Formula  Space group  Case  Method  Calculated Eg [eV]  experiment
Ta2Co  #140  (110) plane strained biaxially by +2%, remaining dimensions unchanged  HSE06  0.00  unstrained Ta2Co (C16, I4/mcm): band gap 0 eV (a metal, no gap)